DFT results

At the LAK on r²SCAN geometries level, hexagonal SiC (4H, P6₃mc) with 1.3×10²¹ V atoms/cm³ occupying 2.78% of the C positions (neutral charge state, periodic dopant images, hexagonal site coordinated by 4 Si, cell held at the pristine r2SCAN lattice, point symmetry m (Cs), SOC neglected) (remark: not checked against measurements; another form is close in energy, and other methods may prefer it) shows a computed mean energy of the second-lowest majority-spin V d level in the gap (above the valence band edge) of 1.52 eV, a computed bottom of the second-lowest majority-spin V d level in the gap (above the valence band edge) of 1.02 eV, a computed top of the second-lowest majority-spin V d level in the gap (above the valence band edge) of 1.71 eV, a filling of the second-lowest majority-spin V d level in the gap of 100 % and a share on V of the second-lowest majority-spin V d level in the gap of 67 %. At the TASK on r²SCAN geometries level, 3C-SiC (F-43m) with V on 1.56% of the Si sites (7.6×10²⁰ cm⁻³) (periodic array of neutral dopants, at the undoped r2SCAN lattice, site symmetry -42m, no spin-orbit coupling) (remark: not checked against measurements; another form is close in energy, and other methods may prefer it) shows a computed mean energy of the second-lowest majority-spin V d level in the gap (above the valence band edge) of 2.01 eV, a computed bottom of the second-lowest majority-spin V d level in the gap (above the valence band edge) of 1.94 eV, a computed top of the second-lowest majority-spin V d level in the gap (above the valence band edge) of 2.04 eV, a filling of the second-lowest majority-spin V d level in the gap of 0.0 % and a share on V of the second-lowest majority-spin V d level in the gap of 85 %.